Computed values

Compound	Space group	Method	Remark	Magnetic moment per atom [μB per atom]
Si2As2O7	Fdd2	r²SCAN	-	0.00
Ba8Pd3Pt2	C2/m	r²SCAN	-	0.00
Sc7B10S2	P-6m2	r²SCAN	-	0.00
Ga₂Al₂Sb₃As	C2	r2SCANh	-	0.00
Lu₅CN₄	P4/nmm	r²SCAN	-	0.00
Mg3BN	P-3m1	PBEsol	-	0.00
Co₃AlO₆	Pc	r²SCAN	-	0.00
ZnCo2O4	Fd-3m	r2SCAN+U+rVV10	-	0.00
Bi₃S₄	R3̄m	r²SCAN	-	0.00
Ba₃Nb₄O₁₂	Im3̄m	r2SCAN+rVV10	-	0.00
M-YTaO4	C2/c	r²SCAN	-	0.00
Pt2TiO6	C2/m	r²SCAN	-	0.00
HgMo₃Se₆	P6̄m2	r2SCAN+rVV10	-	0.00
YTh3C2As2	R3m	r²SCAN	-	0.00
CaTiNiPtBi2	I212121	r²SCAN	-	0.00
Al₂TiO₅ (aluminum titanate)	C2/c	r²SCAN	-	0.00
NbMoF8	Cmmm	r2SCAN+U+rVV10	-	0.00
Ca4YScN4	P2/m	r²SCAN	-	0.00
BiCuVO₅	P2₁2₁2₁	r²SCAN	the magnetic order is undecided	0.12
Ga2GeSe	I-42d	HSE06	-	0.00
Li₃Ni₃TaO₇	R3	r2SCAN+U	-	0.00
Pt₃Pb₂Sb	Cmcm	r2SCAN+rVV10	-	0.00
Y₂Tc₃Ru	P6₃/mmc	r²SCAN	-	0.00
GaAl₇Te₁₂	Pm	r2SCAN+rVV10	-	0.00
Hg₂AuPO₄	Pbam	r²SCAN	-	0.00
Ti₂Ni₂InSb	I4̄2d	r2SCAN+rVV10	-	0.00
InGa₂AlBi₂Sb₂	R3m	r²SCAN	-	0.00
Hf₅Mo₃O	P4/mmm	PBEsol	-	0.00
CuPtGe₂O₇	Cmmm	r2SCAN+U	-	0.00
TlCu₂SbS₄	P3₁21	HSE06	-	0.00
Bi₁₀Mo₃O₂₄	C2	HSE06	-	0.00
SrLa2O4	Pnma	r²SCAN	-	0.00